DFT results

Task: estimate the r2SCAN on r2SCAN+rVV10 geometries result for a surface Ru atom (bonded to 9 Ru, and to C of the adsorbate; 0.1 Å above the adsorbate-free surface's top heavy atom) beside intact adsorbed CO2 on clean Ru(0001) (adsorbed at an areal density of 0.99/nm²).
Answer: Bader effective charge of ruthenium in the ground state 0.08 e and Bader charge of Ru with the core hole (hole charge included) -0.23 e

Task: estimate the r2SCAN on r2SCAN+rVV10 geometries result for a surface Ru atom (bonded to 6 Al and 4 Ru, and to Cl of the adsorbate; level with the adsorbate-free surface's top heavy atom; one of 3 alike) beside reacted WCl6 (split into Cl4W (on Al and Ru) and 2 × Cl (on Al and Ru)) on bare RuAl(110) (coverage 1.00 per nm²) (remark: other products may be lower).
Answer: Bader effective charge of ruthenium in the ground state -1.60 e, Bader charge of Ru with the core hole (hole charge included) -1.47 e and range of initial-state Ru 3d5/2 core-level shifts among like atoms (max − min) 0.26 eV

Q: What does r²SCAN give for interstitial Ru in amorphous Nb2O5 (q = +2, average of the lowest-energy sites of the cells) (remark: a learned potential made the glass; an electronic state is unsure)?
A: The QB(Ru) is 1.33 e and the net spin magnetization is 0 μB.

Task: estimate the rev-vdW-DF2 result for one Ru atom on a substrate-free 1H-NbS2 single layer with an isolated S vacancy in the upper atomic plane of S (adsorption from the upper side, relaxed).
Answer: QB(Ru) -0.05 e, Hirshfeld atomic spin moment, Ru 0.15 μB, net spin magnetization 0.37 μB, shortest Ru–S interatomic distance 2.28 Å and shortest Ru–Nb interatomic distance 2.41 Å

Task: estimate the r²SCAN result for diffusion of interstitial Ru in hexagonal WC (P-6m2, #187).
Answer: Bader atomic charge of ruthenium in the transition-state configuration -0.36 e, magnetic moment of Ru at the transition state 0.0 μB, relaxation volume ΔV_rel at the transition state 18.2 Å³, shortest Ru–C separation in the transition-state geometry 2.02 Å and shortest Ru–W separation in the transition-state geometry 2.27 Å

Q: What does r²SCAN give for interstitial Ru in amorphous Ga2O3 (net charge +3, mean of the cells) (remark: a learned potential made the glass)?
A: The Bader charge of ruthenium (Ru) at the beginning of the diffusion hop is 1.50 e, the initial-state total magnetic moment for migration is 1 μB, the d_min(Ru–X), X = any atom, migration initial state is 1.96 Å and the strain energy of the glass in the initial state of migration is 5.22 eV.

Task: estimate the r²SCAN result for interstitial Ru in amorphous Ir45Ta55 (geometry-optimized from the largest cavities, site average) (remark: a learned potential made the glass).
Answer: Bader charge of Ru at the saddle point of the lowest-barrier hop -0.77 e, VB(Ru) at the TS of the lowest-Ea hop 17.3 Å³, magnetic moment of Ru at the saddle point of the jump with the lowest migration barrier 0.0 μB and nearest-neighbor distance of Ru at the saddle point of the lowest-barrier hop 2.51 Å

Q: What does r²SCAN give for an extra Ru atom in porous organosilicate glass (SiCOH) with two methyl groups to three Si (charge 0, mean over cells) (remark: the glass is a bond-switching model)?
A: The Bader charge of ruthenium (Ru) at the beginning of the diffusion hop is 0.05 e, the initial-state total magnetic moment for migration is 0 μB, the d_min(Ru–X), X = any atom, migration initial state is 1.54 Å and the strain energy of the glass in the initial state of migration is 8.03 eV.

Q: What does r2SCAN+rVV10 give for one Ru atom on free-standing monolayer 1T-PtSe2 with one Pt vacancy (where it lands from above)?
A: The QB(Ru) is 0.31 e, the Hirshfeld atomic spin moment, Ru is 0.00 μB, the net spin magnetization is 0 μB, the shortest Ru–Se interatomic distance is 2.27 Å and the shortest Ru–Pt interatomic distance is 2.64 Å.

Task: estimate the r²SCAN result for an extra Ru atom in amorphous Ru50Ta50 (relaxed from the largest voids, mean over sites) (remark: a learned potential made the glass).
Answer: net Bader charge on Ru in the relaxed resting position -0.83 e, volume of the Bader basin of Ru at its resting site 16.8 Å³, local magnetic moment of Ru in the relaxed position 0.0 μB and equilibrium distance between Ru and the closest atom 2.46 Å

Task: estimate the r²SCAN result for interstitial Ru in amorphous Mo2C (geometry-optimized from the largest cavities, site average) (remark: a learned potential made the glass).
Answer: Bader charge of Ru at the saddle point of the lowest-barrier hop -0.44 e, VB(Ru) at the TS of the lowest-Ea hop 16.3 Å³, magnetic moment of Ru at the saddle point of the jump with the lowest migration barrier 0.0 μB and nearest-neighbor distance of Ru at the saddle point of the lowest-barrier hop 2.19 Å

Q: What does r²SCAN give for Ru migration by the vacancy mechanism in Mo2C (Pbcn) (on Mo's site, paired with a vacancy of Mo, axes a < c < b)?
A: The Bader atomic charge of ruthenium in the transition-state configuration is 0.19 e, the magnetic moment of Ru at the transition state is 0.46 μB, the relaxation volume ΔV_rel at the transition state is -2.8 Å³, the shortest Ru–C separation in the transition-state geometry is 1.97 Å and the shortest Ru–Mo separation in the transition-state geometry is 2.45 Å.